Simulation summary

PBE predicts that the Ta2Se(100) surface in P4/nmm (6.7 Å film) has a work function φ of 3.97 eV.
PBEsol predicts that SnRbCsI6 in F-43m (remark: doubtful) has an isotropic shear modulus μ (Hill approximation) of 3.12 GPa, a VRH-averaged elastic modulus E of 8.61 GPa and a Poisson's ratio (Voigt–Reuss–Hill average) of 0.380.
PBEsol predicts that WZrCS in P-6m2 has an electronic DOS in a window of about ±0.4 eV centered on the Fermi energy of 0.426 states/eV per atom.
WC predicts that SnGe in I-4m2 (remark: doubtful: it includes the strain energy of another functional's geometry) has an alloy formation energy referenced to the Fd-3m phases of germanium and tin of 29.36 meV per atom.
PBE gives WTi3Si8 in Pm an a of 3.525 Å, a b lattice parameter of 7.158 Å and a c of 7.027 Å.
PET-MAD-S 1.6 (machine-learned potential) gives LaSr in P-6m2 an enthalpy of formation of 0.13 eV atom⁻¹.
LDA (VWN) gives a 2D form of Bi2MnTe4 in R-3m (2 layers) a magnetization M of 0.71 μ_B/atom.
HSE06@PBE predicts that the ordered Sn0.25Si0.75(11-20) surface in R3m (4.1 Å film, hydrogen-capped) has a computed minimum vertical band gap of 2.693 eV.
r²SCAN predicts that Sb(Ti) in ordered Hf0.5Ti0.5Se2 in P-3m1 (1 in 4) (remark: doubtful: it includes the strain energy of another functional's geometry) has a substitution energy E_sub of 3.22 eV.
SevenNet-0 (machine-learned potential) predicts that Al2NP in R-3m has an enthalpy of formation of -0.53 eV atom⁻¹.
LDA predicts that the Mo3W2Ta2(110) surface in C2/m (13.1 Å film) (remark: doubtful: it includes the strain energy of another functional's geometry) has a specific surface energy of 3.60 J m-2.
PBEsol gives RuWO5 in Amm2 an a of 3.733 Å, a b lattice parameter of 3.909 Å and a c of 12.29 Å.
rev-vdW-DF2 predicts that SnSTe in P3m1 has an electronic DOS in a window of about ±0.4 eV centered on the Fermi energy of 0.398 states/eV per atom.
PBE predicts that Va(S)^{×} in B1 magnesium sulfide (54-atom cell, Mg-rich) has an E_f of 1.29 eV.
PET-OMat-S (machine-learned potential) predicts that β-Sn3N4 in P63/m has a volume of 17.1 A^3/atom.
PET-OMat-S (machine-learned potential) predicts that the WTiCP(11-20) surface in R3m (7.8 Å film) has a specific surface energy of 1.92 J m-2.